Calculated properties

formula & space group & system & method & remark & result \\
\hline
rhombohedral RuIr2Co2 & R-3m & - & BEEF-vdW & - & electronic density of states near the Fermi level (within about 0.2 eV) 1.279 states/eV per atom; electron spin polarization in an energy window around EF -21.08 %; largest local spin magnetic moment μ_spin 1.484 Bohr magnetons \\
cubic V (001) & Pm-3n & 11.2 Å thick & GGA-PBEsol & - & electronic density of states near the Fermi level (within about 0.2 eV) 1.488 states/eV per atom \\
tetragonal HfTa2N (100) & P4/nmm & 8.1 Å thick & GGA-PBEsol & doubtful & electronic density of states near the Fermi level (within about 0.2 eV) 0.732 states/eV per atom \\
hexagonal YAuSi & P-6m2 & - & GGA-PBEsol & doubtful: it relaxed to a cell whose proportions differ from the given one's by over 8% & electronic density of states near the Fermi level (within about 0.2 eV) 0.476 states/eV per atom; ⟨vF⟩ 5.919 10⁵ m/s; VRH shear modulus G 47.13 GPa; Hill-averaged Young's modulus 121.2 GPa; C11 236.4 GPa; C12 91.17 GPa \\
orthorhombic TiTaMo4 & Cmmm & - & GGA-PBEsol & - & electronic density of states near the Fermi level (within about 0.2 eV) 0.574 states/eV per atom; VRH shear modulus G 109.9 GPa; Hill-averaged Young's modulus 285.6 GPa; VRH Poisson's ratio 0.299; aggregate compressional wave velocity VP 5.952 km s⁻¹; speed of sound (shear waves, polycrystal) 3.185 km s⁻¹ \\
tetragonal Ta3W4Mo (110) & P4/mmm & 11.3 Å thick & optPBE-vdW & - & electronic density of states near the Fermi level (within about 0.2 eV) 0.699 states/eV per atom \\
La2Pd6P & - & slab cut parallel to the (0001) plane, ~11 Å thick, indexed on the ordered crystal's axes & r²SCAN & - & electronic density of states near the Fermi level (within about 0.2 eV) 0.407 states/eV per atom \\
hexagonal Ti3Cu4Ge2 & P-62m & - & HSE & - & electronic density of states near the Fermi level (within about 0.2 eV) 0.343 states/eV per atom \\
tetragonal ZnAl3 (110) & P4/mmm & 4.0 Å thick & rMS-RPBEl & doubtful & electronic density of states near the Fermi level (within about 0.2 eV) 0.396 states/eV per atom \\
monoclinic Ga2AsSb (001) & P21 & 10.9 Å thick & r²SCAN & - & electronic density of states near the Fermi level (within about 0.2 eV) 0.333 states/eV per atom \\
monoclinic ZrTe3 & P21/m & - & HISS & - & electronic density of states near the Fermi level (within about 0.2 eV) 0.163 states/eV per atom \\
Ru3CuAl2 & P-3m1 & (11-20) surface, 6.3 Å film & GGA-PBEsol & - & electronic density of states near the Fermi level (within about 0.2 eV) 1.341 states/eV per atom \\
Zr3Sn & Cmcm & (001) surface, 7.7 Å film & MGGAC & - & electronic density of states near the Fermi level (within about 0.2 eV) 1.154 states/eV per atom \\
monoclinic Rb4Hg2O (110) & C2/m & 4.1 Å thick & HISS & - & electronic density of states near the Fermi level (within about 0.2 eV) 0.615 states/eV per atom \\
Pd5Au4Ag2 & P-1 & (010) surface, 4.8 Å film & GGA-PBEsol & doubtful & electronic density of states near the Fermi level (within about 0.2 eV) 0.871 states/eV per atom \\
tetragonal NdCo2As2 & I4/mmm & - & r²SCAN & - & electronic density of states near the Fermi level (within about 0.2 eV) 0.622 states/eV per atom; electron spin polarization in an energy window around EF 27.20 %; largest local spin magnetic moment μ_spin 2.813 Bohr magnetons \\
Rh4CoNi5 & C2/m & (110) surface, 10.5 Å film & HSEsol & doubtful: the run may have ended in a false, metastable or unconverged electronic or spin state & electronic density of states near the Fermi level (within about 0.2 eV) 0.364 states/eV per atom; electron spin polarization in an energy window around EF -36.85 % \\
MgSc2N & P63/mmc & (10-10) surface, 13.9 Å film & GGA-PBEsol & - & electronic density of states near the Fermi level (within about 0.2 eV) 0.951 states/eV per atom \\
RhCo2Ni & P3m1 & (11-20) surface, 3.8 Å film & r²SCAN & - & electronic density of states near the Fermi level (within about 0.2 eV) 1.025 states/eV per atom; electron spin polarization in an energy window around EF -54.64 %; largest local spin magnetic moment μ_spin 2.109 Bohr magnetons \\
rhombohedral Pd3Au2In2Sn (11-20) & R3m & 11.1 Å thick & GAM & doubtful: the cells may differ in a second way, such as a distortion that only some of them made, so their differences needn't come from the stated change & electronic density of states near the Fermi level (within about 0.2 eV) 0.365 states/eV per atom \\
trigonal YGa3Al2 & P-3m1 & - & r²SCAN & - & electronic density of states near the Fermi level (within about 0.2 eV) 0.196 states/eV per atom \\
tetragonal CaPt2Ga2 (100) & P4/nmm & 6.1 Å thick & HSE & - & electronic density of states near the Fermi level (within about 0.2 eV) 0.209 states/eV per atom \\
orthorhombic Nb3N (100) & Pnma & 8.2 Å thick & GGA-PBEsol & - & electronic density of states near the Fermi level (within about 0.2 eV) 0.643 states/eV per atom \\
trigonal Y3PBi2 (10-10) & P-3m1 & 14.6 Å thick & GGA-PBEsol & - & electronic density of states near the Fermi level (within about 0.2 eV) 0.402 states/eV per atom \\